When the recoil ejection of MoBr from the surface of clean Mo(110) surface after addition of 3.6 Br/nm² (recoil of 9.744 eV along the outward normal given to the entire MoBr group with the ligands it shares with neighbours, 10 Mo–Mo and 2 Br–Mo surface bonds, Mo 2.07 Å beneath the top atom, cell area 0.84 nm², 0 K, one trajectory) is calculated with r2SCAN molecular dynamics, the force pulling the MoBr back (at 169.7 fs) is 1.56 eV/Å, the force pulling the MoBr back (at 229.36 fs) is 0.78 eV/Å and the force pulling the MoBr back (at 313.36 fs) is 0.22 eV/Å.

We ran HSE06-D3(BJ)//r2SCAN+rVV10 on the reaction GeH3SiH3(g) + H* → SiH3* + GeH4(g) (exchange with a surface group; the two bonds swap partners) at a surface Ge atom on H-terminated Ge(110) (1.36 nm² supercell) (remark: not checked against measurements) and found that its activation barrier (from the adsorbed state) is 2.19 eV, its transition-state energy (relative to the separated reactants) is 1.82 eV, its reverse barrier (from the adsorbed products) is 2.37 eV and its overall barrier (largest rise from any state to a later one, desorption included) is 2.19 eV.

When the C54-TiSi$_{2}$(111) surface step Si$_{3}$H$_{8}$(a) → SiH$_{3}$SiH$_{2}$SiH$_{2}$(a) + H(a) (Si-terminated, 10.3 CH$_{3}$/nm² preadsorbed) (supercell area of 1.36 nm²) is calculated with r2SCAN+rVV10//rev-vdW-DF2 (remark: the same calculation in rev-vdW-DF2 missed its lab check on clean surfaces' barriers; the surface itself rearranges; it may split as it lands; the layer has a lower arrangement that the search missed; the layer rearranges into a lower form than its reference; may include a further rebuilding of the surface; the barrier may be too low, as DFT didn't follow the whole path), the activation barrier from the adsorbed reactant is 1.77 eV.

We ran r2SCAN+rVV10 on an N atom (in a molecule with no bond to the surface; bonded to H and 2 Si; accepting an H bond from O, donating an H bond to O) of intact adsorbed SiMe3(NHSiMe3) on Si(100)-(2×1), with one OH and one H on each dimer, and every OH on the same side of the row (coverage 0.85 per nm²) (remark: the surface is metastable, as it has a lower form) and found that its bond length N-H is 1.02 Å, its bond length N-Si is 1.76 Å, its hydrogen-bond length from H to its acceptor (accepted from O) is 1.79 Å, its hydrogen-bond length from H to its acceptor (donated to O) is 2.22 Å and its height above the adsorbate-free surface's top heavy atom is 2.0 Å.